Calculated properties

Formula; Space group; Case; Functional; Remark; Result
MgRh6Cu; C2/m; -; r²SCAN; doubtful: it includes the strain energy of another functional's geometry; heat of formation -0.10 eV/atom
GaAlPAs; Pmm2; at 1.5 GPa; GGA-PBEsol; -; volume 21.1 Å³ per atom
Ti₄W₅; No. 139; -; optPBE-vdW; -; electronic DOS in a window of about ±0.2 eV centered on the Fermi energy 1.318 states/eV per atom
HfNbSe4; P-3m1; -; vdW-DF3-opt2; -; volume 23.0 Å³ per atom
RbPrS₂; No. 166; biaxial ε_∥ = -0.75%, (0001) plane; PBEsol+U+SOC; -; "largest atomic spin magnetic moment 1.867 μB; magnitude of the largest atomic orbital magnetic moment 1.160 μB"
Hg₄SnSe₅; No. 166; at the lattice parameters of Pb₄SnSe₅; WC; doubtful; electronic DOS in a window of about ±0.2 eV centered on the Fermi energy 0.340 states/eV per atom
NbAu₃; No. 59; -; SevenNet-0 (machine-learned potential); -; volume 17.9 Å³ per atom
C10H8N2; P21/c; +2% uniaxial strain along [001]; r²SCAN+D3(BJ); doubtful; harmonic mean of the directional hole effective masses 3.626 m0
Ge₂Si₇C; No. 160; -; GGA-PBEsol; -; volume 18.7 Å³ per atom
thallium hexafluoroantimonate; No. 148; -; r²SCAN; -; volume 15.9 Å³ per atom
RhGa₂; No. 225; -; r²SCAN; -; "density ρ 8.047 g/cc; mean NN distance 2.532 angstrom; cell parameter a 5.849 angstrom; average distance from the Ga site to its 4 nearest neighbors 2.532 angstrom"
TiRuAl2; F-43m; -; ωB97X; -; theoretical energy gap 4.62 eV
CsLiCdSe₂; No. 8; -; HSE; -; theoretical energy gap 2.64 eV
La₂YBiTe₂; No. 44; uniaxial [001] strain of -2.4%; HSE12; -; volume 32.7 Å³ per atom
Pb₃Ge₅Se₂Te₆; No. 8; +1% strain along the [100] axis, no transverse cell relaxation; LAK; -; electron effective mass 0.41 m0
HfZrTi₆Mn₄; No. 139; P = 20 GPa; CHGNet 0.3.0 (machine-learned potential); -; volume 13.9 Å³ per atom
Pd₈AgAu; No. 10; at the lattice parameters of Cu₈AgAu; PET-OMat-S (machine-learned potential); -; bulk modulus B 366 GPa
RhFe7; Fm-3m; -; WC; -; "electronic DOS in a window of about ±0.2 eV centered on the Fermi energy 1.388 states/eV per atom; spin polarisation in the vicinity of the Fermi level -40.94 %; largest atomic spin magnetic moment 2.781 μB"
TiNbMo₆; No. 123; -; GGA-PBEsol; -; heat of formation -0.11 eV/atom
Ag7Zr6F31; R-3; +0.5% uniaxial strain along [11-20]; r²SCAN; -; theoretical energy gap 3.28 eV
MgCd3S2TeSe; Pm; on the lattice of MgZn3S2TeSe; HSE; -; theoretical energy gap 1.89 eV
Cu₂ZnGeSTe₃; No. 38; -; LDA (VWN); -; electronic DOS in a window of about ±0.4 eV centered on the Fermi energy 0.364 states/eV per atom
Mg₃Y₂CuAu; No. 5; C2 ordered phase; SevenNet-l3i5 (machine-learned potential); -; volume 23.6 Å³ per atom
TiSnPt₂S₈; No. 10; -; HSE; -; theoretical energy gap 0.15 eV